Simulation summary

CuAl (P-6m2, #187) was studied in r2SCAN, where its basal-plane resistivity scaling figure of merit (ρ0λ) equals 14.28 10⁻¹⁶ Ω m² and its ρ0λ along c equals 12.69 10⁻¹⁶ Ω m².
Within PBEsol, Cu3Au-type Cu₃Pt (biaxially strained by +1.5% in the (111) plane, cell otherwise fixed) is found to have a basal-plane resistivity scaling figure of merit (ρ0λ) of 9.390 10⁻¹⁶ Ω m², a ρ0λ along c of 8.041 10⁻¹⁶ Ω m² and a mean in-plane stress (negative in compression) of 6.180 GPa.
TaTiCN (P3m1, #156) (using the ZrTaCN cell parameters) was studied in PBEsol, where its basal-plane resistivity scaling figure of merit (ρ0λ) equals 24.26 10⁻¹⁶ Ω m² and its ρ0λ along c equals 11.08 10⁻¹⁶ Ω m².
ZrF2 (I4/mmm) was studied in PBEsol, where its basal-plane resistivity scaling figure of merit (ρ0λ) equals 25.22 10⁻¹⁶ Ω m² and its ρ0λ along c equals 6.249 10⁻¹⁶ Ω m².
CaF2-type nickel disilicide (-1.5% uniaxial strain parallel to [001]) was studied in PBE, where its basal-plane resistivity scaling figure of merit (ρ0λ) equals 12.30 10⁻¹⁶ Ω m², its ρ0λ along c equals 12.96 10⁻¹⁶ Ω m², its strain-induced change in total energy equals 0.455 meV per atom and its uniaxial stress (+ tensile, − compressive) equals -0.786 GPa.
rock-salt LaSe (Fm-3m) (+1.5% biaxial strain in the (001) plane) was studied in r2SCAN, where its basal-plane resistivity scaling figure of merit (ρ0λ) equals 12.42 10⁻¹⁶ Ω m² and its ρ0λ along c equals 11.40 10⁻¹⁶ Ω m².
Within r2SCAN, TiWC₂ (P-4m2, #115) (using the WSiC₂ cell parameters) is found to have a basal-plane resistivity scaling figure of merit (ρ0λ) of 8.567 10⁻¹⁶ Ω m² and a ρ0λ along c of 18.27 10⁻¹⁶ Ω m².
Within r2SCAN, NbZrCN (P3m1, #156) (using the VNbCN cell parameters) is found to have a basal-plane resistivity scaling figure of merit (ρ0λ) of 20.99 10⁻¹⁶ Ω m² and a ρ0λ along c of 13.72 10⁻¹⁶ Ω m².
Within PBEsol, anti-NiAs-type niobium mononitride (-1% (0001) biaxial strain) is found to have a basal-plane resistivity scaling figure of merit (ρ0λ) of 25.09 10⁻¹⁶ Ω m², a ρ0λ along c of 17.02 10⁻¹⁶ Ω m², a strain-induced change in total energy of 4.915 meV per atom and a mean in-plane stress (negative in compression) of -7.839 GPa.
Within LDA, B2 RuSc (-0.5% (001) biaxial strain) is found to have a basal-plane resistivity scaling figure of merit (ρ0λ) of 6.164 10⁻¹⁶ Ω m², a ρ0λ along c of 6.195 10⁻¹⁶ Ω m², a strain-induced change in total energy of 0.753 meV per atom and a mean in-plane stress (negative in compression) of -1.466 GPa.
Within PBEsol, CdTi₂ (I4/mmm, #139) (+1.6% (001) biaxial strain) is found to have a basal-plane resistivity scaling figure of merit (ρ0λ) of 14.75 10⁻¹⁶ Ω m², a ρ0λ along c of 21.99 10⁻¹⁶ Ω m², a strain-induced change in total energy of 4.270 meV per atom and a mean in-plane stress (negative in compression) of 2.219 GPa.
tetragonal diplatinum silicide (at 2 GPa) was studied in PBEsol, where its basal-plane resistivity scaling figure of merit (ρ0λ) equals 17.42 10⁻¹⁶ Ω m² and its ρ0λ along c equals 6.203 10⁻¹⁶ Ω m².